Computed values

GaAl2As3 (P3m1), (11-20) surface, 6.0 Å film by HSE06@PBE => ionization energy 5.68 eV
ScBiTe3, nanosheet by DFT (LDA) (remark: doubtful) => ionization energy 6.04 eV
Al5P2As2Sb(11-20) slab (R3m), 8.0 Å slab by DFT-PBEsol => ionization energy 5.21 eV
BaCaS2(11-20) slab (P63/mmc), 4.2 Å slab by HISS => ionization energy 4.91 eV
SnTeS4 (Pmn21), sheet, 3 layers by HSE06+D3(BJ) => ionization energy 6.26 eV
KRhSe2 (P-3m1), (10-10) surface, 6.6 Å film by optB88-vdW => ionization energy 4.39 eV
BaGaSnH(11-20) slab (P3m1), 9.0 Å slab by DFT-HSE06 => ionization energy 3.98 eV
Zn4SSe3(010) slab (Cm), 3.9 Å slab by BEEF-vdW => ionization energy 6.15 eV
InSb5Te9 (Cm), sheet, 2 layers by HSE06+D3 (remark: doubtful) => ionization energy 5.14 eV
FeTa2O6(010) slab (C2/m), 5.6 Å slab by DFT-HSE06 => ionization energy 4.89 eV
In2AlSb3(010) slab (Imm2), 6.8 Å slab by HSE06@PBE => ionization energy 4.97 eV
Rb2NaP(10-10) slab (P63/mmc), 13.7 Å slab by sX-LDA => ionization energy 2.48 eV